Calculated properties

Task: estimate the r2SCAN molecular dynamics result for one impact of a neutral 25 eV Ar atom on α-cristobalite SiO₂(101) with 4.9 single silanols per nm² (incident along the normal, aimed at a point 0.1 Å from the highest Si atom, on a line that passes 0.87 Å from O at the top and 1.68 Å from H 0.1 Å above the top, slab at 0 K, depths below the host's highest atom, negative above it) (remark: the total energy wasn't well conserved; one trajectory, not a mean).
Answer: instantaneous projectile kinetic energy (t = 60.8 fs) 1.65 eV, instantaneous projectile kinetic energy (t = 100.4 fs) 2.23 eV, instantaneous projectile kinetic energy (t = 139.4 fs) 2.21 eV, instantaneous projectile kinetic energy (t = 178.4 fs) 2.23 eV and instantaneous projectile kinetic energy (t = 217 fs) 2.26 eV

Q: What does r2SCAN molecular dynamics give for one impact of a neutral 50 eV Ar atom on m-HfO₂(1̄11) fluorinated to 18.3 F atoms/nm² (incident along the normal, aimed at a point 0.1 Å from the highest Hf atom, on a line that passes 0.54 Å from F 1.8 Å above the top and 0.10 Å from Hf at the top, slab at 0 K, depths below the host's highest atom, negative above it) (remark: the total energy wasn't well conserved; one trajectory, not a mean)?
A: The instantaneous projectile kinetic energy (t = 27.5 fs) is 11.50 eV, the instantaneous projectile kinetic energy (t = 38.2 fs) is 6.89 eV, the instantaneous projectile kinetic energy (t = 70.2 fs) is 7.95 eV, the instantaneous projectile kinetic energy (t = 100.7 fs) is 8.27 eV, the instantaneous projectile kinetic energy (t = 121.2 fs) is 8.27 eV and the instantaneous projectile kinetic energy (t = 152 fs) is 8.31 eV.

Q: What does r2SCAN molecular dynamics give for one impact of a neutral 50 eV Ar atom on F-Si(100)(2×1) with one Si-F bond on each dimer atom (incident at 55° from the normal, on a line that passes 1.84 Å from F 1.5 Å above the top and 1.23 Å from F 1.5 Å above the top, slab at 0 K, depths below the host's highest atom, negative above it) (remark: one trajectory, not a mean)?
A: The instantaneous projectile kinetic energy (t = 26.2 fs) is 47.71 eV, the instantaneous projectile kinetic energy (t = 30.5 fs) is 46.02 eV, the instantaneous projectile kinetic energy (t = 42.4 fs) is 23.60 eV, the instantaneous projectile kinetic energy (t = 53.2 fs) is 19.95 eV, the instantaneous projectile kinetic energy (t = 107.4 fs) is 2.54 eV and the instantaneous projectile kinetic energy (t = 257 fs) is 0.69 eV.

Task: estimate the r2SCAN molecular dynamics result for one impact of a neutral 25 eV Xe atom on pristine Mo(110) (incident along the normal, aimed at a point 0.1 Å from the highest Mo atom, on a line that passes 0.10 Å from Mo at the top and 1.47 Å from Mo 2.1 Å below the top, slab at 0 K, depths below the host's highest atom, negative above it) (remark: the total energy wasn't well conserved; one trajectory, not a mean).
Answer: instantaneous projectile kinetic energy (t = 1.3 fs) 25.05 eV, instantaneous projectile kinetic energy (t = 11.6 fs) 25.08 eV, instantaneous projectile kinetic energy (t = 22.3 fs) 25.08 eV, instantaneous projectile kinetic energy (t = 33 fs) 24.58 eV, instantaneous projectile kinetic energy (t = 44.2 fs) 18.34 eV and instantaneous projectile kinetic energy (t = 52.2 fs) 6.39 eV

Q: What does r2SCAN molecular dynamics give for one impact of a neutral 5 eV Cl atom on single WS₂ sheet (incident along the normal, on a line that passes 0.49 Å from S at the top and 1.42 Å from W 1.6 Å below the top, slab at 0 K, depths below the host's highest atom, negative above it) (remark: one trajectory, not a mean)?
A: The instantaneous projectile kinetic energy (t = 1.3 fs) is 5.30 eV, the instantaneous projectile kinetic energy (t = 13 fs) is 5.47 eV, the instantaneous projectile kinetic energy (t = 24.4 fs) is 5.66 eV, the instantaneous projectile kinetic energy (t = 36.1 fs) is 4.39 eV, the instantaneous projectile kinetic energy (t = 44.6 fs) is 1.35 eV and the instantaneous projectile kinetic energy (t = 70.2 fs) is 0.31 eV.

Q: What does r2SCAN molecular dynamics give for one impact of a neutral 50 eV Ar atom on β-phase Si₃N₄(0001) functionalized with 6.0 NH₂ nm⁻² and 6.0 NH nm⁻² (incident along the normal, on a line that passes 1.55 Å from H 0.1 Å above the top and 0.40 Å from H 0.8 Å below the top, slab at 0 K, depths below the host's highest atom, negative above it) (remark: one trajectory, not a mean)?
A: The instantaneous projectile kinetic energy (t = 0.8 fs) is 50.03 eV, the instantaneous projectile kinetic energy (t = 5 fs) is 49.91 eV, the instantaneous projectile kinetic energy (t = 9.2 fs) is 49.24 eV, the instantaneous projectile kinetic energy (t = 13.4 fs) is 46.50 eV, the instantaneous projectile kinetic energy (t = 17.7 fs) is 37.19 eV and the instantaneous projectile kinetic energy (t = 20.3 fs) is 28.31 eV.

Task: estimate the r2SCAN molecular dynamics result for one impact of a neutral 50 eV Ar atom on adsorbate-free MgO(100) (incident along the normal, on a line that passes 1.09 Å from O at the top and 1.11 Å from Mg at the top, slab at 0 K, at the moment of the greatest force on the projectile) (remark: the total energy wasn't well conserved; one trajectory, not a mean).
Answer: kinetic energy (KE) of the impinging particle 22.53 eV

Q: What does r2SCAN molecular dynamics give for one impact of a neutral 25 eV H atom on self-supported h-BN sheet one atomic layer thick (incident along the normal, on a line that passes 0.71 Å from B at the top and 0.73 Å from N at the top, slab at 0 K, depths below the host's highest atom, negative above it) (remark: one trajectory, not a mean)?
A: The instantaneous projectile kinetic energy (t = 5.3 fs) is 13.94 eV, the instantaneous projectile kinetic energy (t = 6.4 fs) is 19.93 eV, the instantaneous projectile kinetic energy (t = 7.4 fs) is 20.79 eV, the instantaneous projectile kinetic energy (t = 8.4 fs) is 20.93 eV and the instantaneous projectile kinetic energy (t = 9.4 fs) is 20.90 eV.

Q: What does r2SCAN molecular dynamics give for one impact of a neutral 25 eV He atom on bare W(100) (incident along the normal, on a line that passes 0.90 Å from W at the top and 1.31 Å from W 1.5 Å below the top, slab at 0 K, depths below the host's highest atom, negative above it) (remark: one trajectory, not a mean)?
A: The instantaneous projectile kinetic energy (t = 0.4 fs) is 24.96 eV, the instantaneous projectile kinetic energy (t = 2.2 fs) is 24.86 eV, the instantaneous projectile kinetic energy (t = 4.1 fs) is 24.62 eV, the instantaneous projectile kinetic energy (t = 6 fs) is 23.64 eV, the instantaneous projectile kinetic energy (t = 8.1 fs) is 15.84 eV and the instantaneous projectile kinetic energy (t = 10.5 fs) is 17.12 eV.